Computed values

Task: estimate the r²SCAN result for gallium(III) arsenide (temperature: 900).
Answer: lattice thermal conductivity κ$_L$ in the c direction at 900 K from the phonon BTE with the r2SCAN functional 11.80 W m⁻¹ K⁻¹